First-principles data

Crystal & Symmetry & Method & Formation energy per atom [eV/atom] \\
\hline
GaLi3O4Rb2 & Ibam, no. 72 & r²SCAN & -1.9 \\